Computed values

amorphous InGaZnO4 quenched at 3 K/ps, O atom (bonded to 1 In and 2 Ga; to 2 In and 2 Ga without the defect; 3.35 Å from the defect) at an O vacancy (charge +2; the missing O was bonded to 3 Ga; nearest metals Ga at 1.7 Å, Ga at 2.1 Å, Ga at 2.7 Å, Ga at 2.7 Å and In at 3.3 Å) | LAK on r2SCAN geometries (remark: such values missed their lab check; a learned potential made the glass; includes a lasting rearrangement of the glass) | quadrupole coupling C_Q of ¹⁷O 3.18 MHz
amorphous In-Ga-Zn oxide (In:Ga:Zn = 2:1:3), O atom (bonded to 1 In and 2 Zn; 3.74 Å from the defect) at an O vacancy holding one H (charge -1; as H on metal; the missing O was bonded to 1 In, 2 Ga and 1 Zn; nearest metals Ga at 1.3 Å, In at 1.7 Å, Zn at 2.7 Å, Ga at 3.1 Å and Zn at 3.3 Å) | r2SCAN meta-GGA (remark: such values missed their lab check; a learned potential made the glass; metals trap two of the electrons, and in HSE06 such forms are almost never as stable as charge +1) | quadrupole coupling C_Q of ¹⁷O 4.67 MHz | field-gradient asymmetry η 0.21
amorphous In-Ga-Zn-O (In:Ga:Zn = 4:1:1), O atom (bonded to 3 In; 2.68 Å from the defect) at an O vacancy (charge +2; the missing O was bonded to 4 In; nearest metals In at 2.2 Å, In at 2.2 Å, In at 2.7 Å, In at 3.4 Å and In at 3.7 Å) | LAK on r2SCAN geometries (remark: such values missed their lab check; a learned potential made the glass; includes a lasting rearrangement of the glass) | quadrupole coupling C_Q of ¹⁷O 4.27 MHz
amorphous In-Ga-Zn-O (In:Ga:Zn = 1:2:1), O atom (bonded to 2 Ga and 1 Zn; 2.57 Å from the defect) at an O vacancy (charge +2; the missing O was bonded to 2 Ga and 1 Zn; nearest metals Zn at 2.2 Å, Ga at 2.3 Å, Ga at 2.6 Å, Zn at 3.3 Å and Zn at 3.5 Å) | LAK on r2SCAN geometries (remark: such values missed their lab check; a learned potential made the glass) | quadrupole coupling C_Q of ¹⁷O 5.66 MHz
Ga2O3 in the amorphous state, O atom (bonded to 3 Ga; 2.92 Å from the defect) at interstitial H (charge -1; as H on metal; nearest metals Ga at 1.5 Å, Ga at 2.3 Å, Ga at 3.0 Å, Ga at 3.4 Å and Ga at 3.5 Å) | r2SCAN meta-GGA (remark: such values missed their lab check; a learned potential made the glass; usually not the lowest form at this charge; includes a lasting rearrangement of the glass) | quadrupole coupling C_Q of ¹⁷O 4.04 MHz | field-gradient asymmetry η 0.41
amorphous In-Zn oxide (In:Zn = 1:1), O atom (bonded to 4 In; 2.89 Å from the defect) at an O vacancy holding one H (charge +1; as H on metal; the missing O was bonded to 1 In and 3 Zn; nearest metals Zn at 1.7 Å, In at 2.2 Å, Zn at 2.4 Å, Zn at 2.5 Å and In at 3.3 Å) | HSE06 on r2SCAN geometries (remark: such values missed their lab check; a learned potential made the glass) | quadrupole coupling C_Q of ¹⁷O -2.20 MHz
amorphous In-Ga-Zn oxide (In:Ga:Zn = 2:1:1), O atom (bonded to 2 In, 1 Ga and 1 Zn; 2.89 Å from the defect) at an O vacancy holding one H (charge -1; as H on metal; the missing O was bonded to 3 In and 1 Zn; nearest metals Zn at 1.9 Å, In at 2.2 Å, In at 2.2 Å, In at 2.8 Å and Zn at 3.5 Å) | HSE06 on r2SCAN geometries (remark: such values missed their lab check; a learned potential made the glass; it may ionize in a larger cell; metals trap two of the electrons, and in HSE06 such forms are almost never as stable as charge +1) | quadrupole coupling C_Q of ¹⁷O -2.30 MHz
non-crystalline In-Ga oxide of metal composition In:Ga = 2:1, O atom (bonded to 1 In and 2 Ga; 2.86 Å from the defect) at interstitial H (charge +1; as a hydroxyl; nearest metals Ga at 2.4 Å, In at 2.7 Å, Ga at 2.8 Å, Ga at 3.0 Å and In at 3.2 Å) | r2SCAN meta-GGA (remark: such values missed their lab check; a learned potential made the glass) | quadrupole coupling C_Q of ¹⁷O 5.80 MHz | field-gradient asymmetry η 0.04
non-crystalline In-Zn oxide of metal composition In:Zn = 5:1, O atom (bonded to 4 In; 3.94 Å from the defect) at an O vacancy (charge 0; the missing O was bonded to 1 In and 2 Zn; nearest metals In at 1.7 Å, Zn at 1.7 Å, Zn at 2.6 Å, In at 3.5 Å and In at 3.6 Å) | HSE06 on r2SCAN geometries (remark: such values missed their lab check; a learned potential made the glass; the sign means little, as η is near 1) | quadrupole coupling C_Q of ¹⁷O -2.28 MHz
amorphous In-Ga-Zn-O (In:Ga:Zn = 10:1:1), O atom (bonded to 3 In and 1 Zn; 2.75 Å from the defect) at an O vacancy (charge +2; the missing O was bonded to 2 In and 1 Ga; nearest metals In at 2.0 Å, In at 2.2 Å, Ga at 2.3 Å, In at 3.6 Å and Zn at 3.8 Å) | LAK on r2SCAN geometries (remark: such values missed their lab check; a learned potential made the glass; includes a lasting rearrangement of the glass) | quadrupole coupling C_Q of ¹⁷O 1.21 MHz
amorphous In-Ga-Zn-O (In:Ga:Zn = 5:1:3), O atom (bonded to 2 In, 1 Ga and 1 Zn at 1.98 to 2.18 Å), sample 3, generated by quenching, no defect introduced | r2SCAN meta-GGA (remark: such values missed their lab check; a learned potential made the glass) | quadrupole coupling C_Q of ¹⁷O 1.69 MHz | field-gradient asymmetry η 0.68